DFT-PBEsol gives Ni3CoNb2 (P63/mmc, hexagonal) a magnetic moment of 0.11 μ_B/atom.
LDA+SOC predicts that lacunar spinel V4GeSe8 (F-43m, cubic) has a magnetic moment of 0.14 μ_B/atom.
DFT-r2SCAN gives CrMoTa2N4(11-20) (P-6m2, hexagonal) (5.7 Å slab) a magnetic moment of 0.43 μ_B/atom.
DFT-PBEsol predicts that a thin film exposing the (010) face of Pt3CoFe2 (film thickness ca. 11 Å, Miller indices {110} in the underlying tetragonal lattice, Cu substitution at the outermost Fe positions) has a magnetic moment of 1.25 μ_B/atom.
PBEsol+SOC predicts that the (001) facet of MnTiF6 (manganese fluorotitanate) (Fm-3m, cubic) (7.9 Å slab) has a magnetic moment of 0.62 μ_B/atom.
DFT-PBEsol predicts that CeCuOS (P4/nmm) has a magnetic moment of 0.24 μ_B/atom.
r2SCAN+D3(BJ) predicts that Al5V (P6322, hexagonal) has a magnetic moment of 0.13 μ_B/atom.
DFT-r2SCAN predicts that the (10-10) surface of RhPt2Zn (R-3m) (7.9 Å film) (remark: doubtful) has a magnetic moment of 0.28 μ_B/atom.
r2SCAN+SOC gives FeCrRe8Si6 (I-42m, tetragonal) a magnetic moment of 0.18 μ_B/atom.
DFT-HSE06 gives Cu2Co(11-20) (P-6m2, hexagonal) (4.9 Å slab) a magnetic moment of 0.67 μ_B/atom.
vdW-DF2 predicts that a thin film exposing the (10-10) face of Mn3Zr3Ge2Si (~11 Å thick, indexed on the ordered crystal's axes, outermost Ge replaced by Pb) has a magnetic moment of 0.67 μ_B/atom.
vdW-DF-C09 gives the (100) facet of LaCoPO (lanthanum cobalt phosphide oxide) (P4/nmm, tetragonal) (3.9 Å slab) a magnetic moment of 0.00 μ_B/atom.
DFT-PBEsol gives Cu2BiO4 (I41/a) a magnetic moment of 0.05 μ_B/atom.
DFT-r2SCAN gives Pt2Fe (P-62m, hexagonal) a magnetic moment of 1.33 μ_B/atom.
HISS gives orthorhombic gadolinium scandium oxide a magnetic moment of 1.40 μ_B/atom.
DFT-PBEsol predicts that the (100) surface of Ce2Fe2O3S2 (I4/mmm) (7.8 Å film) has a magnetic moment of 0.50 μ_B/atom.